With ωB97X-D3(BJ), we obtain for gaseous HSCH2CH2SH⁺ (doublet, cation of: 1,2-ethanedithiol) a C–S bond length of 1.817 angstrom, a S–H bond length of 1.345 angstrom, a C–H bond length of 1.091 angstrom and a C–C distance of 1.523 angstrom.